Simulation summary

- MgTi₃Pd₁₂ (P4/mmm): r²SCAN width of hyperbolic range 0.00 eV, mean interband ε2 from 800 to 2500 nm 27
- C₁₆H₁₂BrNO₅S (P1̄): r2SCAN+rVV10 quadrupole coupling size (S) 10.5 MHz, highest NQR line (S) 5.26 MHz, field gradient Vzz (Br) 75.8 ×10²¹ V/m², field gradient's asymmetry (Br) 0.08, quadrupole coupling size (Br) 565 MHz, highest NQR line (Br) 283 MHz
- RuRh₆Zn (P4/mmm): r²SCAN mean Bader basin volume (Ru) 13.2 Å³, mean Bader basin volume (Rh) 14.3 Å³, mean Bader basin volume (Zn) 10.5 Å³
- C₁₅H₁₆N₅O₃ (P1̄): r2SCAN+rVV10 shifted to the HSE06 gap calculated onset above band gap 0.02 eV, onset of direct absorption at 10 per μm 2.26 eV, direct absorption at 589 nm 0.00 per μm, efficiency of an ideal solar cell 0.5 μm thick by direct absorption 7.4 %
- Zr₂Zn₃Al (Fmmm): r²SCAN mean Bader basin volume (Zr) 16.0 Å³, mean Bader basin volume (Zn) 18.8 Å³, mean Bader basin volume (Al) 15.1 Å³
- ordered Cs₀.₅K₀.₅Au (Amm2): r2SCAN shifted to the HSE06 gap refractive index at long wavelengths 3.23, electronic permittivity 10.4, refractive index at 589 nm 2.88, birefringence at long wavelengths 1.096, birefringence at 589 nm 0.667, onset of direct absorption at 1 per μm 0.32 eV
- tetragonal perovskite strontium chromite: r2SCAN+U quadrupole coupling size (Cr) 11.8 MHz, highest NQR line (Cr) 5.88 MHz
- TlCuPuSe2S (P21/m): r2SCAN+rVV10 calculated band gap 0.00 eV
- Y₆Rh₂Au (Immm): r²SCAN resistivity times mean free path along worst axis 40.6 ×10⁻¹⁶ Ω m², spin polarisation of current -10 %
- CrPd₁₄Ga (P4/mmm): r²SCAN mean Bader charge (Cr) 1.05 e, mean Bader charge (Pd) -0.13 e, mean Bader charge (Ga) 0.74 e
- K₂NpO₂Br₄ (C2/m): r2SCAN+rVV10 shifted to the HSE06 gap refractive index at 589 nm (at 41° from c) 1.77, refractive index at 589 nm (at 41° from a) 1.87, refractive index at 589 nm (along b) 1.92
- Sc₂CoNiAl₄ (Amm2): r²SCAN electrons per atom (filled shells, Al 3p) 2.4, band centre from the Fermi level (filled shells, Al 3p) -3.03 eV
- RbMgCo₂Br₈ (P1̄): r2SCAN+U+rVV10 volume 29.1 Å³/atom
- RbYbCoO₃ (Cmcm): r2SCAN+U formation energy -2.21 eV/atom
- BaCu(CO₃)₂ (P1̄): r²SCAN elastic constant (C24) 15.6 GPa, elastic constant (C25) 17.4 GPa, elastic constant (C26) 15.3 GPa, elastic constant (C34) 12.8 GPa, elastic constant (C35) 11.3 GPa, elastic constant (C36) 6.9 GPa
- CaGe₂F₆ (C2/c): r²SCAN bulk modulus 5 GPa